Hf_Ta (site 1 of 4) in triclinic ordered Ta₁.₆Nb₀.₄C (P1̄) (sublattice concentration 1/16) was studied in r2SCAN+rVV10 (remark: doubtful: it includes the strain energy of another functional's geometry), where its ΔE_sub equals -0.1 eV.

Within DFT (LDA), As substituting for S in Mg4STe3 (Pmn21) (1 in 4) (remark: doubtful: it includes the strain energy of another functional's geometry) is found to have a ΔE_sub of 3.4 eV.